First-principles data

r2SCAN predicts that an O atom (neighbours Ga at 1.85 Å (which has 3 O), Ga at 1.93 Å (4 O), Zn at 2.02 Å (4 O), Zn at 2.49 Å (5 O); 2.69 Å from the defect) at an O vacancy holding one H (charge +1; as H on metal; the missing O was bonded to 1 In, 1 Ga and 2 Zn; nearest metals Ga at 1.7 Å, In at 2.2 Å, Zn at 2.9 Å, Zn at 3.0 Å and Zn at 3.0 Å) in a-InGaZnO (In:Ga:Zn = 3:1:2) (remark: not checked against measurements; a learned potential made the glass; includes a lasting rearrangement of the glass; without the cell's charged background, about 0.2 eV higher per unit of positive charge; with the core hole its sign may differ) has an initial-state O 1s binding-energy shift (relative to its element's mean in the defect-free film) of 0.33 eV and an initial-state O 1s binding-energy shift (relative to the same atom without the defect) of 0.50 eV.
r2SCAN predicts that an O atom (bonded to 4 In; 3.92 Å from the defect) at interstitial H (charge -1; as H on metal; nearest metals In at 1.8 Å, In at 2.0 Å, In at 2.5 Å, In at 3.3 Å and In at 3.7 Å) in glassy In2O3 (remark: not checked against measurements; a learned potential made the glass; usually not the lowest form at this charge; without the cell's charged background, about 0.2 eV higher per unit of positive charge; with the core hole its sign may differ) has an initial-state O 1s binding-energy shift (relative to its element's mean in the defect-free film) of 0.52 eV and an initial-state O 1s binding-energy shift (relative to the same atom without the defect) of 0.04 eV.
r2SCAN predicts that an O atom (bonded to 1 In and 3 Zn; 2.74 Å from the defect) at interstitial H (charge -1; as H on metal; nearest metals Zn at 1.8 Å, In at 1.9 Å, Zn at 2.0 Å, Zn at 3.0 Å and In at 3.1 Å) in a-In-Zn-O (cation ratio In:Zn = 1:1) (remark: not checked against measurements; a learned potential made the glass; it may ionize in a larger cell; usually not the lowest form at this charge; without the cell's charged background, about 0.2 eV higher per unit of positive charge; with the core hole its sign may differ) has an initial-state O 1s binding-energy shift (relative to its element's mean in the defect-free film) of -0.19 eV and an initial-state O 1s binding-energy shift (relative to the same atom without the defect) of -0.10 eV.
r2SCAN predicts that an O atom (bonded to 2 In and 1 Ga; 3.28 Å from the defect) at interstitial H (charge -1; as a hydroxyl; nearest metals Zn at 2.3 Å, Ga at 2.3 Å, In at 2.6 Å, Ga at 2.7 Å and Ga at 3.2 Å) in glassy InGaZnO4 (remark: not checked against measurements; a learned potential made the glass; it may ionize in a larger cell; metals trap two of the electrons, and in HSE06 such forms are almost never as stable as charge +1; includes a lasting rearrangement of the glass; without the cell's charged background, about 0.2 eV higher per unit of positive charge; with the core hole its sign may differ) has an initial-state O 1s binding-energy shift (relative to its element's mean in the defect-free film) of -0.32 eV and an initial-state O 1s binding-energy shift (relative to the same atom without the defect) of -0.58 eV.
r2SCAN gives an O atom (bonded to 2 In and 2 Zn; 2.70 Å from the defect) at an O vacancy (charge +2; the missing O was bonded to 2 In and 1 Zn; nearest metals In at 2.6 Å, In at 2.6 Å, Zn at 2.9 Å, Ga at 3.1 Å and In at 3.5 Å) in a-InGaZnO (In:Ga:Zn = 3:1:1) (remark: not checked against measurements; a learned potential made the glass; includes a lasting rearrangement of the glass; without the cell's charged background, about 0.2 eV higher per unit of positive charge; with the core hole its sign may differ) an initial-state O 1s binding-energy shift (relative to its element's mean in the defect-free film) of -0.14 eV and an initial-state O 1s binding-energy shift (relative to the same atom without the defect) of -0.04 eV.
r2SCAN gives an O atom (neighbours Zn at 2.02 Å (which has 4 O), In at 2.04 Å (5 O), Zn at 2.11 Å (5 O), In at 2.12 Å (6 O)) in a-InGaZnO (In:Ga:Zn = 4:2:3) (pristine, quenched model 1) (remark: not checked against measurements; a learned potential made the glass) an initial-state O 1s binding-energy shift (relative to its element's mean in the defect-free film) of -0.68 eV.
r2SCAN gives an O atom (bonded to 3 In and 1 Zn; 3.02 Å from the defect) at interstitial H (charge -1; as a hydroxyl; nearest metals Zn at 2.4 Å, In at 2.6 Å, In at 2.7 Å, In at 2.7 Å and In at 2.8 Å) in amorphous In-Ga-Zn oxide (In:Ga:Zn = 5:1:3) (remark: not checked against measurements; a learned potential made the glass; it may ionize in a larger cell; metals trap two of the electrons, and in HSE06 such forms are almost never as stable as charge +1; without the cell's charged background, about 0.2 eV higher per unit of positive charge; with the core hole its sign may differ) an initial-state O 1s binding-energy shift (relative to its element's mean in the defect-free film) of -0.31 eV and an initial-state O 1s binding-energy shift (relative to the same atom without the defect) of -0.21 eV.
r2SCAN gives an O atom (of a hydroxyl; neighbours In at 2.18 Å (which has 6 O), In at 2.18 Å (6 O), In at 2.27 Å (6 O); H at 0.980 Å; 0.98 Å from the defect) at interstitial H (charge -1; as a hydroxyl; nearest metals Zn at 2.3 Å, In at 2.5 Å, In at 2.6 Å, In at 2.6 Å and In at 2.8 Å) in amorphous In-Ga-Zn oxide (In:Ga:Zn = 4:1:1) (remark: not checked against measurements; a learned potential made the glass; it may ionize in a larger cell; metals trap two of the electrons, and in HSE06 such forms are almost never as stable as charge +1; without the cell's charged background, about 0.2 eV higher per unit of positive charge; with the core hole its sign may differ) an initial-state O 1s binding-energy shift (relative to its element's mean in the defect-free film) of 1.02 eV and an initial-state O 1s binding-energy shift (relative to the same atom without the defect) of 1.81 eV.
r2SCAN gives an O atom (bonded to 3 In and 1 Ga; 2.70 Å from the defect) at interstitial H (charge +1; as a hydroxyl; nearest metals Ga at 2.4 Å, In at 2.6 Å, Ga at 2.9 Å, In at 3.0 Å and In at 3.2 Å) in a-In-Ga-O (cation ratio In:Ga = 1:1) (remark: not checked against measurements; a learned potential made the glass; without the cell's charged background, about 0.2 eV higher per unit of positive charge; with the core hole its sign may differ) an initial-state O 1s binding-energy shift (relative to its element's mean in the defect-free film) of -0.04 eV and an initial-state O 1s binding-energy shift (relative to the same atom without the defect) of 0.15 eV.
r2SCAN predicts that an O atom (neighbours Zn at 1.98 Å (which has 3 O), Zn at 1.98 Å (4 O), Zn at 2.00 Å (4 O), In at 2.13 Å (6 O); 3.24 Å from the defect) at interstitial H (charge -1; as H on metal; nearest metals Zn at 1.6 Å, Zn at 1.7 Å, Zn at 2.6 Å, Zn at 2.6 Å and Zn at 2.8 Å) in a-In-Zn-O (cation ratio In:Zn = 1:3) (remark: not checked against measurements; a learned potential made the glass; usually not the lowest form at this charge; includes a lasting rearrangement of the glass; without the cell's charged background, about 0.2 eV higher per unit of positive charge; with the core hole its sign may differ) has an initial-state O 1s binding-energy shift (relative to its element's mean in the defect-free film) of 0.51 eV and an initial-state O 1s binding-energy shift (relative to the same atom without the defect) of 0.36 eV.
r2SCAN predicts that an O atom (bonded to 1 In, 1 Ga and 1 Zn; 3.44 Å from the defect) at an O vacancy holding one H (charge -1; as H on metal; the missing O was bonded to 1 In and 2 Ga; nearest metals Ga at 1.5 Å, In at 1.6 Å, Ga at 2.3 Å, Ga at 3.3 Å and Zn at 3.6 Å) in a-InGaZnO (In:Ga:Zn = 1:4:1) (remark: not checked against measurements; a learned potential made the glass; metals trap two of the electrons, and in HSE06 such forms are almost never as stable as charge +1; without the cell's charged background, about 0.2 eV higher per unit of positive charge; with the core hole its sign may differ) has an initial-state O 1s binding-energy shift (relative to its element's mean in the defect-free film) of -0.26 eV and an initial-state O 1s binding-energy shift (relative to the same atom without the defect) of 0.05 eV.
r2SCAN gives an O atom (bonded to 4 In; 3.20 Å from the defect) at interstitial H (charge -1; as H on metal; nearest metals In at 1.8 Å, In at 2.1 Å, In at 2.9 Å, In at 2.9 Å and In at 3.2 Å) in amorphous In-Ga-Zn oxide (In:Ga:Zn = 10:1:1) (remark: not checked against measurements; a learned potential made the glass; usually not the lowest form at this charge; without the cell's charged background, about 0.2 eV higher per unit of positive charge; with the core hole its sign may differ) an initial-state O 1s binding-energy shift (relative to its element's mean in the defect-free film) of -0.13 eV and an initial-state O 1s binding-energy shift (relative to the same atom without the defect) of -0.17 eV.
r2SCAN gives an O atom (bonded to 3 In; 3.13 Å from the defect) at interstitial H (charge -1; as a hydroxyl; nearest metals Zn at 2.4 Å, Zn at 2.5 Å, In at 2.6 Å, Zn at 2.7 Å and In at 2.9 Å) in a-In-Zn-O (cation ratio In:Zn = 1:5) (remark: not checked against measurements; a learned potential made the glass; it may ionize in a larger cell; metals trap two of the electrons, and in HSE06 such forms are almost never as stable as charge +1; without the cell's charged background, about 0.2 eV higher per unit of positive charge; with the core hole its sign may differ) an initial-state O 1s binding-energy shift (relative to its element's mean in the defect-free film) of 0.23 eV and an initial-state O 1s binding-energy shift (relative to the same atom without the defect) of -0.09 eV.
r2SCAN predicts that an O atom (bonded to 4 Zn; 3.29 Å from the defect) at interstitial H (charge -1; as H on metal; nearest metals Zn at 1.7 Å, In at 1.9 Å, Zn at 2.5 Å, In at 2.9 Å and Zn at 3.2 Å) in a-InGaZnO (In:Ga:Zn = 1:1:4) (remark: not checked against measurements; a learned potential made the glass; usually not the lowest form at this charge; without the cell's charged background, about 0.2 eV higher per unit of positive charge; with the core hole its sign may differ) has an initial-state O 1s binding-energy shift (relative to its element's mean in the defect-free film) of 0.13 eV and an initial-state O 1s binding-energy shift (relative to the same atom without the defect) of 0.21 eV.
r2SCAN gives an O atom (bonded to 2 In and 1 Ga; 2.91 Å from the defect) at interstitial H (charge -1; as a hydroxyl; nearest metals In at 2.6 Å, In at 2.6 Å, In at 2.8 Å, Zn at 3.1 Å and In at 3.2 Å) in a-InGaZnO (In:Ga:Zn = 2:2:1) (remark: not checked against measurements; a learned potential made the glass; metals trap two of the electrons, and in HSE06 such forms are almost never as stable as charge +1; includes a lasting rearrangement of the glass; without the cell's charged background, about 0.2 eV higher per unit of positive charge; with the core hole its sign may differ) an initial-state O 1s binding-energy shift (relative to its element's mean in the defect-free film) of -0.28 eV and an initial-state O 1s binding-energy shift (relative to the same atom without the defect) of -0.07 eV.
r2SCAN predicts that an O atom (bonded to 2 In and 1 Ga; 2.57 Å from the defect) at interstitial H (charge +1; as a hydroxyl; nearest metals Zn at 2.4 Å, Ga at 2.5 Å, In at 2.7 Å, Zn at 2.8 Å and Ga at 3.1 Å) in a-InGaZnO (In:Ga:Zn = 2:1:1) (remark: not checked against measurements; a learned potential made the glass; without the cell's charged background, about 0.2 eV higher per unit of positive charge; with the core hole its sign may differ) has an initial-state O 1s binding-energy shift (relative to its element's mean in the defect-free film) of 0.03 eV and an initial-state O 1s binding-energy shift (relative to the same atom without the defect) of -0.06 eV.
r2SCAN gives an O atom (bonded to 4 In; 3.32 Å from the defect) at interstitial H (charge +1; as a hydroxyl; nearest metals In at 2.5 Å, In at 2.6 Å, In at 2.8 Å, In at 2.9 Å and In at 2.9 Å) in amorphous In-Ga oxide (In:Ga = 3:1) (remark: not checked against measurements; a learned potential made the glass; without the cell's charged background, about 0.2 eV higher per unit of positive charge; with the core hole its sign may differ) an initial-state O 1s binding-energy shift (relative to its element's mean in the defect-free film) of -0.09 eV and an initial-state O 1s binding-energy shift (relative to the same atom without the defect) of 0.13 eV.
r2SCAN gives an O atom (bonded to 1 In, 1 Ga and 1 Zn; 3.91 Å from the defect) at an O vacancy holding two H (charge 0; as two H on metals; the missing O was bonded to 1 In, 1 Ga and 2 Zn; nearest metals Zn at 1.7 Å, Ga at 1.9 Å, Zn at 2.3 Å, In at 2.4 Å and Zn at 3.5 Å) in amorphous In-Ga-Zn oxide (In:Ga:Zn = 1:3:2) (remark: not checked against measurements; a learned potential made the glass; with the core hole its sign may differ) an initial-state O 1s binding-energy shift (relative to its element's mean in the defect-free film) of 0.22 eV and an initial-state O 1s binding-energy shift (relative to the same atom without the defect) of -0.03 eV.
r2SCAN gives an O atom (bonded to 1 In and 2 Ga; 3.76 Å from the defect) at an O vacancy (charge 0; the missing O was bonded to 1 In and 2 Ga; nearest metals Ga at 1.6 Å, Ga at 1.8 Å, In at 2.2 Å, Ga at 3.2 Å and Ga at 3.5 Å) in amorphous In-Ga oxide (In:Ga = 1:2) (remark: not checked against measurements; a learned potential made the glass; with the core hole its sign may differ) an initial-state O 1s binding-energy shift (relative to its element's mean in the defect-free film) of -0.73 eV and an initial-state O 1s binding-energy shift (relative to the same atom without the defect) of 0.16 eV.
r2SCAN predicts that an O atom (bonded to 1 In, 1 Ga and 1 Zn; 3.70 Å from the defect) at interstitial H (charge +1; as a hydroxyl; nearest metals Ga at 2.4 Å, Zn at 2.8 Å, In at 2.8 Å, In at 3.4 Å and In at 3.5 Å) in amorphous In-Ga-Zn oxide (In:Ga:Zn = 2:3:1) (remark: not checked against measurements; a learned potential made the glass; without the cell's charged background, about 0.2 eV higher per unit of positive charge; with the core hole its sign may differ) has an initial-state O 1s binding-energy shift (relative to its element's mean in the defect-free film) of 0.38 eV and an initial-state O 1s binding-energy shift (relative to the same atom without the defect) of 0.18 eV.
r2SCAN predicts that an O atom (bonded to 3 Ga; to 2 Ga without the defect; 3.43 Å from the defect) at an O vacancy (charge 0; the missing O was bonded to 3 Ga; nearest metals Ga at 1.3 Å, Ga at 1.7 Å, Ga at 2.4 Å, Ga at 3.3 Å and Ga at 3.7 Å) in glassy Ga2O3 (remark: not checked against measurements; a learned potential made the glass; with the core hole its sign may differ) has an initial-state O 1s binding-energy shift (relative to its element's mean in the defect-free film) of 0.13 eV and an initial-state O 1s binding-energy shift (relative to the same atom without the defect) of 0.85 eV.
r2SCAN gives an O atom (neighbours In at 2.12 Å (which has 5 O), In at 2.20 Å (6 O), In at 2.31 Å (6 O), In at 2.33 Å (5 O)) in a-In-Ga-O (cation ratio In:Ga = 2:1) (pristine, quenched model 1) (remark: not checked against measurements; a learned potential made the glass) an initial-state O 1s binding-energy shift (relative to its element's mean in the defect-free film) of 0.12 eV.
r2SCAN predicts that an O atom (bonded to 2 Ga and 1 Zn; 2.96 Å from the defect) at an O vacancy holding one H (charge +1; as H on metal; the missing O was bonded to 2 Ga and 1 Zn; nearest metals Ga at 1.8 Å, Zn at 2.0 Å, Ga at 2.5 Å, Zn at 3.1 Å and Ga at 3.3 Å) in a-Ga-Zn-O (cation ratio Ga:Zn = 2:1) (remark: not checked against measurements; a learned potential made the glass; without the cell's charged background, about 0.2 eV higher per unit of positive charge; with the core hole its sign may differ) has an initial-state O 1s binding-energy shift (relative to its element's mean in the defect-free film) of 0.20 eV and an initial-state O 1s binding-energy shift (relative to the same atom without the defect) of 0.09 eV.